Computed values

r2SCAN run on amorphous InGaZnO4 (cooled at 3 K/ps), O atom (bonded to 2 In, 1 Ga and 1 Zn at 1.94 to 2.35 Å), defect-free, quenched sample 5 (remark: such values missed their lab check; a learned potential made the glass) finished: ¹⁷O NMR quadrupolar coupling parameter C_Q = 2.42 MHz, quadrupolar asymmetry parameter ηQ = 0.70